- aqueous cleavage of the Si-O bond of Si(OSi(OH)3)F2-OSi(OH)3 (a cluster model of SiO2) by HF2⁻, microsolvated by 3 extra waters, 1 mol/L etchant, associative route: ωB97M-V/SMD//B3LYP-D4 (remark: this method missed its lab check; in ωB97M-V/SMD it lies below a neighboring minimum, so is no barrier from that side) ΔG(separated reactants → H-transfer TS3) at 25 °C -13.9 kJ mol⁻¹
- initially bare Si(100), with buckled dimers (p(2×2)), after adding 10.2 Cl per nm², one impact of a neutral 15 eV Ar atom, incident along the normal, aimed at a point 0.1 Å from the middle of the widest gap between the top atoms, on a line that passes 0.29 Å from Cl 1.1 Å below the top and 0.60 Å from Si 3.0 Å below the top, slab at 0 K, at the moment of the greatest force on the projectile: r2SCAN molecular dynamics (remark: one trajectory, not a mean) F_projectile 22.0 eV/Å, instantaneous distance of the projectile from the nearest chlorine atom 1.79 Å, projectile depth below the topmost host atom (negative if above) -0.41 Å, projectile kinetic energy Ek 3.25 eV
- amorphous gallium zinc oxide with an atomic Ga:Zn ratio of 1:1, Ga atom (bonded to 4 O; 3.72 Å from the defect) at an O vacancy holding two H (charge 0; as two H on metals; the missing O was bonded to 2 Ga and 1 Zn; nearest metals Ga at 1.8 Å, Zn at 2.0 Å, Zn at 3.0 Å, Zn at 3.1 Å and Ga at 3.2 Å): r2SCAN (remark: not checked against measurements; a learned potential made the glass; includes a lasting rearrangement of the glass; with the core hole its sign may differ) initial-state Ga 1s core-level binding energy shift relative to the Ga average in the defect-free film 0.36 eV, change in the atom's initial-state Ga 1s binding energy on introducing the defect -0.32 eV
- an extra Ni atom in amorphous SiO2 with one OH group to six Si, charge -1, Fermi level at mid-gap, mean over cells' lowest sites: r2SCAN+rVV10 on r2SCAN geometries (remark: not checked against measurements; the glass is a bond-switching model; the glass settled further in some cells) solution energy relative to bulk Ni 4.04 eV, solution energy relative to a free Ni atom -0.80 eV
- Hf₀.₅Zr₀.₅O₂ (polar orthorhombic, Pca2_1) co-doped with Gd on 6.25% and Ge on 3.12% of cation sites, with charge-compensating vacancies on 1.56% of the O sublattice, 0 GPa, Zr₁₅Hf₁₄Gd₂GeO₆₃ quasirandom supercell, single configuration, single domain, 1-axis on the long axis, 3-axis on the polarization vector as defined from cubic fluorite: PBEsol (remark: not checked against measurements) d31 piezoelectric coefficient -2.7 pm/V, d32 piezoelectric coefficient -2.2 pm/V, d15 piezoelectric coefficient -0.3 pm/V, d24 piezoelectric coefficient 12.7 pm/V
- β-Ga2O3 [C2/m], Br on O's site, threefold (two octahedral Ga neighbors) O site, charge +1, no free-carrier scattering, 1e20 defects/cm³, axes b < c < a: PBEsol (partly with r2SCAN force constants) + T-matrix and Boltzmann transport (remark: the same calculation in r2SCAN missed its lab check on dopants that give free carriers; the defect's scattering is probably a little low) κph (∥ a, 300 K) 10.7 W m-1 K-1, κph (∥ b, T = 300 K) 16.7 W m-1 K-1, lattice thermal conductivity perpendicular to the ab plane at room temperature 14.0 W m-1 K-1
- gaseous allyl, name: allyl radical: binary-encounter-Bethe (BEB) theory on G0W0 levels//ωB97X-D3(BJ) (remark: this method missed its lab check) maximum of the total ionization cross section σ_ion(E) for electron collisions 8.09 Å²
- theta-Al2O3 [C2/m], Mg on Al's site next to N on O's site, charge +1, spin 1/2, on the O site with 3 Al at a mean 1.83 Å and the Al site with 6 O at a mean 1.93 Å, about C1 symmetry, nucleus: O with 3 Al at 1.78 to 2.02 Å and 1 Mg at 2.02 Å, 3.08 Å from the atom with the most spin: r2SCAN on HSE06 geometries ¹⁷O quadrupolar coupling constant CQ 2.39 MHz, spin-up minus spin-down electron count in the atom's Voronoi cell 0.012 electrons
- polar o-phase (Pca21) Hf₀.₅Zr₀.₅O₂ (111) layer between two grounded Rh (111) contacts, 6 cation planes thick, ordered alloy, fcc Rh strained to fit the film, abrupt single-domain model, polarization counted from cubic fluorite, with 1/2 O added for each outermost cation at its top interface, polarized away from the top interface: r2SCAN+rVV10 (remark: the same calculation in HSE06 missed its lab check) Schottky barrier for electrons ΦBn (P away from the contact) 2.65 eV, n-type Schottky barrier with polarisation pointing towards the interface 2.22 eV, hole Schottky barrier height with polarization pointing away from the interface 1.91 eV, p-type Schottky barrier with polarisation pointing towards the interface 2.34 eV
- rutile tin dioxide, pair made of Ga incorporated on the Sn sublattice and Al incorporated on the Sn sublattice, charge -1, spin 1/2, about Cs symmetry, nucleus: Sn with 6 O at 2.04 to 2.19 Å, 2.19 Å from the atom with the most spin: HSE06 spin-up minus spin-down electron count in the atom's Voronoi cell -0.006 electrons, PAW-sphere s spin population of the atom -0.004 electrons, p-orbital spin population in the atom's PAW sphere -0.007 electrons, d-projected spin magnetization within the atom's PAW sphere -0.002 electrons, f-orbital spin population in the atom's PAW sphere 0.001 electrons
- intermediate along the hydrolytic pathway breaking the Ge-Si bond of GeF₃-SiH₃ (cluster model for SiGe) by water in aqueous medium, 3 further explicit waters, in pure water, associative path; at this point: adduct: ωB97M-V/SMD//B3LYP-D4 bond order (Wiberg) of the new Ge–O linkage 0.70
- one Zr atom on free-standing monolayer 1H-MoS2 with a 21.8° tilt boundary of pentagons and heptagons, with Mo-Mo bonds: HSE06+rVV10 on r2SCAN+rVV10 geometries (remark: the same calculation in r2SCAN+rVV10 missed its lab check) binding energy at the most stable site, relative to the free atom (positive = bound) 7.42 eV, penetration transition-state energy vs. free atom -5.65 eV, lowest-energy-site energy with respect to an adatom on the pristine monolayer -4.29 eV, saddle-point energy for permeation through the sheet, relative to an adatom on the pristine sheet -2.52 eV
- gaseous Si(OMe)2(OiPr), name: isopropoxodimethoxosilicon: binary-encounter-Bethe (BEB) theory on G0W0 levels//ωB97X-D3(BJ) (remark: not checked against measurements) total cross section for ionization by electron impact at 50 eV 21.3 Å², total cross section for ionization by electron impact at 70 eV 22.9 Å², total cross section for ionization by electron impact at 100 eV 22.6 Å², total cross section for ionization by electron impact at 200 eV 18.2 Å², total cross section for ionization by electron impact at 500 eV 10.9 Å², total cross section for ionization by electron impact at 1000 eV 6.62 Å²
- gaseous Zn(CH2tBu)Cl, name: chloro(neopentyl)zinc: G0W0@ωB97X-D3(BJ)//ωB97X-D3(BJ) (remark: not checked against measurements) binding energy of occupied level 14, counted from the highest, with levels of like energy grouped 18.1 eV, binding energy of occupied level 15, counted from the highest, with levels of like energy grouped 21.8 eV, binding energy of occupied level 16, counted from the highest, with levels of like energy grouped 22.5 eV, binding energy of occupied level 17, counted from the highest, with levels of like energy grouped 24.0 eV, binding energy of occupied level 18, counted from the highest, with levels of like energy grouped 25.9 eV
- amorphous In-Ga oxide (In:Ga = 1:5), Ga atom (bonded to 4 O; 3.05 Å from the defect) at interstitial H (charge -1; as H on metal; nearest metals Ga at 1.6 Å, Ga at 1.9 Å, Ga at 2.6 Å, Ga at 2.9 Å and Ga at 3.0 Å): LAK on r2SCAN geometries (remark: such values missed their lab check; a learned potential made the glass; usually not the lowest form at this charge) ⁷¹Ga C_Q 17.0 MHz
- one rhenium atom on an unsupported 1H-NbS₂ monolayer with a pair of sulfur vacancies stacked directly above one another in the two faces: RPBE on rev-vdW-DF2 geometries (remark: the same calculation in r2SCAN+rVV10 missed its lab check) binding energy at the most stable site, relative to the free atom (positive = bound) 5.70 eV, penetration transition-state energy vs. free atom -3.60 eV, lowest-energy-site energy with respect to an adatom on the pristine monolayer -0.08 eV, saddle-point energy for permeation through the sheet, relative to an adatom on the pristine sheet 2.01 eV
- the aqueous cleavage of the Si-O bond of SiF3-OZr(OH)3 (a cluster model of a silicate of Zr) by F⁻, 3 further explicit waters, etchant at 1 mol/L, associative path: r2SCAN-D4/SMD//B3LYP-D4 (remark: this method missed its lab check; the metal has fewer neighbors than in many solids, so may react far more easily than its film; the metal may hold too few waters; forms with a further bridge, which can be much lower, were left out) free energy of activation ΔG_act (25 °C, max. rise from reactants or any prior minimum) 39.3 kJ mol⁻¹, log10 k (Eyring, per bond, k in s⁻¹, 25 °C, 1 M etchant) 5.9
- m-zirconia, La incorporated on the Zr sublattice, net magnetization 3 μB (q = +2), 2 μB (q = +1): HSE06 (remark: the same atoms are lower as another defect) mass-weighted structural difference ΔQ = (Σ mi ΔR_i²)^½ between charge states +2 and +1 2.56 amu^½ Å, largest shift in atomic position between the relaxed +2 and +1 charge states 0.16 Å
- clean Co(0001), C atom (bonded to H and 2 C, and to Co of the surface; C-C 1.43 to 1.44 Å, C-surface Co 2.02 Å; one of 2 alike) of intact adsorbed PhSH, coverage 1.19 × 10¹⁴ cm⁻²: r2SCAN ΔSCF on r2SCAN+rVV10 geometries (remark: not checked against measurements; at best metastable, as a reacted form is lower) core-level C 1s binding-energy shift (relative to C bonded to H and 2 C in gaseous PhSH, C-C 1.39 Å, the higher in binding energy of 2 such, after adding the adsorbate-free surface's work function) -1.01 eV, initial-state part of the C 1s shift (relative to C bonded to H and 2 C in gaseous PhSH, C-C 1.39 Å, the higher in binding energy of 2 such, after adding the adsorbate-free surface's work function) 1.88 eV, final-state (screening) part of the C 1s shift (relative to C bonded to H and 2 C in gaseous PhSH, C-C 1.39 Å, the higher in binding energy of 2 such, after adding the adsorbate-free surface's work function) -2.89 eV
- SiH₂Cl₂* dissociation to SiH₂Cl* + Cl* on the (111) face of Si-terminated CoSi₂ carrying 0.7 diisopropyl-diazabutadiene per nm², 1.49 nm² cell, iPr-dad: 1,4-diisopropyl-1,4-diazabutadiene: RPBE//rev-vdW-DF2 (remark: the clean surface was searched harder than the layer; the clean surface's cell may differ in width; it binds differently on the clean surface) ΔETS relative to the clean surface (gas-phase reference for both) -0.21 eV
- Ag/W(110) (single adatom, 1.5% biaxial compression): r2SCAN+rVV10 (remark: this method missed its lab check on metal adatoms) adsorption energy relative to the free atom (negative = bound) -3.155 eV
- sixth intermediate in the aqueous cleavage of the Si-N bond of Si(NH2)2F-N(SiH3)2 (a cluster model of silicon nitride) by water (helped by NH3), 3 further explicit waters, etchant at 1 mol/L, associative path; at this point: adduct: ωB97M-V/SMD//B3LYP-D4 Si–N(leaving group) Wiberg bond index 0.45, IAO net charge q(Si) of the central atom 1.79 e, IAO partial charge of the leaving nitrogen atom -1.13 e
- HZO (HfZrO₄) [Pc], pair made of W incorporated on the Hf sublattice and C incorporated on the O sublattice, polar orthorhombic phase, Hf and Zr in alternate (001) planes, charge 0, on the O site with 2 Hf at 2.04 to 2.13 Å and 1 Zr at 2.17 Å, atom: W with 1 C at 1.78 Å and 6 O at 2.03 to 2.44 Å, part of the defect: r2SCAN ΔSCF (remark: such values missed their lab check, which had only other elements) ΔEB(W 4f) relative to W_Hf (q = +2) -2.90 eV, W 4f initial-state CLS vs. W_Hf (q = +2) -2.86 eV, final-state screening term in ΔEB(W 4f) relative to W_Hf(q = +2) -0.04 eV
- gaseous Al(iBu)3, name: triisobutylaluminium (TIBA): binary-encounter-Bethe (BEB) theory on G0W0 levels//ωB97X-D3(BJ) (remark: this method missed its lab check) maximum of the total ionization cross section σ_ion(E) for electron collisions 39.6 Å²
- amorphous multicomponent oxide with In, Ga and Zn cations in a mole ratio of 2:1:2, Zn atom (with a share of the trapped electrons; neighbours O at 2.10, 2.13, 2.15 and 2.27 Å; nearest metal Ga at 2.61 Å; 1.92 Å from the defect) at an O vacancy (charge 0; the missing O was bonded to 2 Ga and 1 Zn; nearest metals Ga at 1.3 Å, Zn at 1.9 Å, Ga at 2.7 Å, Zn at 2.8 Å and In at 3.4 Å): r2SCAN (remark: such values missed their lab check; a learned potential made the glass; includes a lasting rearrangement of the glass; the sign means little, as η is near 1) nuclear quadrupole coupling constant C_Q of ⁶⁷Zn 10.8 MHz, electric field gradient asymmetry parameter 0.93
- fluorinated (1̄11) surface of monoclinic HfO₂ with 18.3 F atoms per nm², surface Hf atom (bonded to 3 O and 4 F, and to As of the adsorbate; 2.1 Å below the adsorbate-free surface's top heavy atom) beside intact adsorbed AsH3, coverage 0.76 × 10¹⁴ cm⁻²: PBEsol ΔSCF on r2SCAN+rVV10 geometries (remark: its lab check passed, but had no case like this; the surface is metastable, as it has a lower form; a bond of the surface opens; less sure for a transition metal in a compound) Hf 4f7/2 CLS relative to the substrate component 0.86 eV
- extra oxygen atom in an interstitial position near the SiO₂/SiC(112̄0) boundary (4H polytype), depth of 1.0 Å in amorphous SiO₂ from interface 2, 2 Si neighbor(s) in charge state +2, 2 Si neighbor(s) in charge state -2: HISS (remark: one site in one model; shallow levels aren't counted; includes a wider rearrangement of the stack; its rebonding leaves an atom further out short of a bond; the defect moves or rebonds away from this site; its depth differs with its charge) stable charge state at the VBM of 4H-SiC 2 e, equilibrium defect charge with EF aligned to the bottom of the conduction band of 4H-SiC -2 e
- oxygen vacancy (V_O) close to the interface between amorphous Y₂O₃ and amorphous SiO₂, depth 1.7 Å from interface 1 into amorphous Y₂O₃, site bonded to 4 Y, EF at VBM(a-Y₂O₃), relative to gas-phase O₂ molecules: HISS (remark: one site in one model; not checked against measurements) defect formation energy in charge state +1 2.29 eV, defect formation energy in charge state 0 6.76 eV
- diffusion of the Ni self-interstitial along the coincidence interface of Si-terminated NiSi2(111) with O-terminated α-quartz SiO2(0001), commensurate 7:4 interface supercell, rotated 19.1°, SiO₂ strained 2.4%/2.4%: r2SCAN (remark: this method missed its lab check; an idealized interface) migration energy barrier in the [1̄01] direction 1.83 eV, migration energy barrier in the [12̄1] direction 1.83 eV
- amorphous indium zinc oxide with an atomic In:Zn ratio of 1:2, O atom (bonded to 3 In and 1 Zn; 3.77 Å from the defect) at an O vacancy with two H 4.1 and 4.2 Å away (charge 0; as two H on metals; the missing O was bonded to 4 In; the metals nearest to the vacant site are In at 2.3 Å, In at 2.6 Å, In at 2.6 Å, In at 2.8 Å and Zn at 3.0 Å): r2SCAN (remark: not checked against measurements; a learned potential made the glass; with the core hole its sign may differ) initial-state O 1s core-level binding energy shift relative to the O average in the defect-free film -0.03 eV, change in the atom's initial-state O 1s binding energy on introducing the defect -0.05 eV
- c-boron arsenide, Na incorporated on the B sublattice, q = -2, Na relaxed into a vacancy–Na_i-like complex, phonon–electron scattering omitted, n_def = 1 × 10^20 cm^-3: PBEsol (partly with r2SCAN force constants) + T-matrix and Boltzmann transport (remark: the same calculation in r2SCAN missed its lab check on dopants that give free carriers; from a small supercell, whose images affect the defect strongly; rough, as a distortion around the defect is nearly unstable) relative reduction in κph (300 K) 93 %, additional thermal resistivity at room temperature 10 m K/kW
- sublimation 1/2 Bi2(Et)4(s) → BiC4H10(g), molecular crystal, sp. gr. P21/c, Z(primitive) = 2: PBE0-D4//rev-vdW-DF2 (remark: the same calculation in rev-vdW-DF2 missed its lab check on differences between like compounds) magnitude of the static lattice energy (vibrations neglected) 135.5 kJ mol⁻¹, subl. enthalpy (298 K) 130.8 kJ mol⁻¹